DFT results

crystal  case  method  remark  result
the reaction CC(O)CO* → CCO* + CO* on Mo(111)  -  r2SCAN+rVV10//rev-vdW-DF2  not checked against measurements  reaction energy with each species adsorbed separately -0.59 eV
H-terminated Si(111) with one H per top-layer Si atom  etch step (*Si)SiH2(OH) → *Si(OH) + SiH2(g) (SiH2 leaving), 1.15 nm² cell  HSE06-D3(BJ)//r2SCAN+rVV10  r2SCAN+rVV10 missed its lab check on desorption; a structure isn't fully relaxed  reaction energy to the separated products 3.17 eV
H-transfer step from adsorbed CH3C(CH)OH to the Ru(0001) surface, CH3C(CH)OH* → CH2C(CH)OH* + H*  -  rev-vdW-DF2  not checked against measurements  reaction energy with each species adsorbed separately -0.19 eV
clean W(110)  reaction [S]* + HfCl4 → Cl* + [S]HfCl3* at a full inhibitor layer of 1,2-ethanedithiol (bound by ethanedithiol → C2H4* + 2 S* + H2; 2.0 per nm²), 1.48 nm² cell  optB88-vdW//r2SCAN+rVV10  not checked against measurements  energy change of reaction from isolated reactants to adsorbed products -0.89 eV; ΔE_rxn (separated reactants → separated products) 3.10 eV
surface reaction CH3N(CH2)CHC(CH2)O(ads) + O(ads) → CH2N(CH2)CHC(CH2)O(ads) + OH(ads) on Cu(111)  -  RPBE//rev-vdW-DF2  not checked against measurements  reaction energy with each species adsorbed separately 0.24 eV
reaction SiCH3* → CH3* + Si* on Si-terminated hexagonal MoSi2(10-11)  -  RPBE//rev-vdW-DF2  not checked against measurements  reaction energy with each species adsorbed separately 0.14 eV
reaction Rh(EtCp)(cod)* + O* → Rh(cod)* + cyclo[C(CH2CH3)(O)CHCHCHCH]* on Rh(211)  cod: 1,5-cyclooctadiene  RPBE//rev-vdW-DF2  this method puts whole depositions too far uphill  reaction energy with each species adsorbed separately -1.32 eV
a-TiO2 slab with 4.1 surface OH per nm²  reaction Ru(tmm)(CO)3 → Ru(tmm)(CO)2* + CO (Ru(tmm)(CO)3 = tricarbonyl(trimethylenemethane)ruthenium) at a full inhibitor layer of pyridine (bound by pyridine + H* → C5H6N*; 1.4 per nm²), 1.46 nm² cell  r2SCAN+rVV10  not checked against measurements; one patch of a glass that a learned potential made; the reference layer relaxed to a lower form  energy change of reaction from isolated reactants to adsorbed products 0.42 eV
amorphous SiO2 with 4.1 OH per nm²  reaction O-H* + Ta(NtBu)(NMe2)3 → O-Ta(NtBu)(NMe2)2* + HNMe2 (Ta(NtBu)(NMe2)3 = (tert-butylimido)tris(dimethylamido)tantalum), 1.45 nm² cell  rev-vdW-DF2//r2SCAN+rVV10  not checked against measurements; one patch of a glass that a learned potential made; the slab has a lower form  energy change of reaction from isolated reactants to adsorbed products -1.92 eV; ΔE_rxn (separated reactants → separated products) -1.25 eV; overall reaction energy, separated reactants to separated products (annealed surface) -1.41 eV; energy required to desorb the gaseous product 0.67 eV
the reaction SiH2CH2CHCH2* → SiHCH2CHCH2* + H* on Si-terminated PtSi(011) (axes b < a < c)  -  RPBE//rev-vdW-DF2  not checked against measurements  reaction energy with each species adsorbed separately -0.52 eV
splitting of chemisorbed CH2C(CH)N into adsorbed CHC(CH)N and a hydrogen adatom on Si-terminated CoSi2(111)  -  optB88-vdW//rev-vdW-DF2  not checked against measurements  reaction energy with each species adsorbed separately 0.64 eV
reaction Ti(CH2)* → Ti* + CH2* on Si-terminated TiSi(210) (axes b < c < a)  -  optB88-vdW//rev-vdW-DF2  this method puts whole depositions too far uphill  reaction energy with each species adsorbed separately 0.34 eV